With mBJ, we obtain for AlIn3Sc2N6 (space group Pm, No. 6) a theoretical largest energy gap near the Fermi level of 2.646 eV and a theoretical E_gap (HOMO-LUMO) of 2.646 eV. Calculations on the neutral S vacancy (V_S) (site 2 of 2) in Zn3S2Se (space group P21, No. 4) (24-atom supercell) with DFT-r2SCAN yield a theoretical largest energy gap near the Fermi level of 2.163 eV and a theoretical E_gap (HOMO-LUMO) of 2.163 eV. With DFT-PBEsol, we obtain for Ba substituting for K (Ba_K) in Au3Rb2KSb2 (space group R-3m, No. 166) (site fraction 1/4) a theoretical largest energy gap near the Fermi level of 0.758 eV and a theoretical E_gap (HOMO-LUMO) of 0.000 eV. With HSEsol, we obtain for V3NaO8 (space group P21/m, No. 11) a theoretical largest energy gap near the Fermi level of 2.895 eV and a theoretical E_gap (HOMO-LUMO) of 2.895 eV. With DFT-HSE06, we obtain for neutral S on the Se site (S_Se) in a sheet of Ga2SeS (32-atom supercell) a theoretical largest energy gap near the Fermi level of 2.924 eV and a theoretical E_gap (HOMO-LUMO) of 2.924 eV. With DFT-r2SCAN, we obtain for Al substituting for Pb (Al_Pb) (site 1 of 4) in Pb3S2Se (space group P-3m1, No. 164) (site fraction 1/18) a theoretical largest energy gap near the Fermi level of 0.675 eV and a theoretical E_gap (HOMO-LUMO) of 0.000 eV. With HSEsol, we obtain for As substituting for Te (As_Te) in antifluorite Li2Te (12.5% As doping) a theoretical largest energy gap near the Fermi level of 2.563 eV and a theoretical E_gap (HOMO-LUMO) of 0.000 eV. Calculations on In substituting for Cd (In_Cd) in chalcopyrite CdSiAs2 (site fraction 1/8) with DFT (LDA) yield a theoretical largest energy gap near the Fermi level of 0.226 eV and a theoretical E_gap (HOMO-LUMO) of 0.000 eV. Experimentally, CdSiAs2 (chalcopyrite, I-42d) has a band gap of 1.52 eV (300 K, direct, undoped). Calculations on Cl substituting for Se (Cl_Se) (site 1 of 3) in Zn5CdSe3Te3 (space group P3m1, No. 156) (site fraction 1/9) with r²SCAN+D4 yield a theoretical largest energy gap near the Fermi level of 0.347 eV and a theoretical E_gap (HOMO-LUMO) of 0.000 eV. Calculations on Si substituting for B in AlBN2 (space group Pmc21) (1 in 16) with BLYP yield a theoretical largest energy gap near the Fermi level of 2.659 eV and a theoretical E_gap (HOMO-LUMO) of 0.757 eV. Calculations on W2S3Te (space group P3m1, No. 156) with HSE06@PBE yield a theoretical largest energy gap near the Fermi level of 0.984 eV and a theoretical E_gap (HOMO-LUMO) of 0.984 eV. With DFT-HSE06, we obtain for PaNa3F8 (space group I4/mmm, No. 139) a theoretical largest energy gap near the Fermi level of 6.871 eV and a theoretical E_gap (HOMO-LUMO) of 6.871 eV. Calculations on Al substituting for C (Al_C) in CaK2C2O6 (space group R-3m, No. 166) (12.5% Al doping) with DFT-HSE06 yield a theoretical largest energy gap near the Fermi level of 5.128 eV, a theoretical E_gap (HOMO-LUMO) of 0.468 eV, a total magnetization of the cell of 0.997 μ_B and a largest atomic spin magnetic moment of 0.252 μ_B. Calculations on As substituting for Si (As_Si) (site 3 of 10) in Ge2Si5 (space group R3m, No. 160) (site fraction 1/30) with DFT-PBEsol yield a theoretical largest energy gap near the Fermi level of 0.251 eV and a theoretical E_gap (HOMO-LUMO) of 0.000 eV. Calculations on ScAgKCsCl6 (space group F-43m, No. 216) with DFT-r2SCAN yield a theoretical largest energy gap near the Fermi level of 3.584 eV and a theoretical E_gap (HOMO-LUMO) of 3.584 eV. Calculations on SnGe3Si2N8 (space group Pm, No. 6) with SCAN yield a theoretical largest energy gap near the Fermi level of 2.718 eV and a theoretical E_gap (HOMO-LUMO) of 2.718 eV.